Within rev-vdW-DF2, an adlayer of CH2CHCH2 on Si-terminated MnP-type RhSi(011) (axes b < a < c) (1.58 nm² cell) is found to have a Φ at 6.3 adsorbates per nm² of 4.36 eV, a Δq_Bader per adsorbate (mean, negative for electron gain) at 6.3 nm⁻² of -0.53 e, a Φ at 7.6 adsorbates per nm² of 4.27 eV and a Δq_Bader per adsorbate (mean, negative for electron gain) at 7.6 nm⁻² of -0.47 e.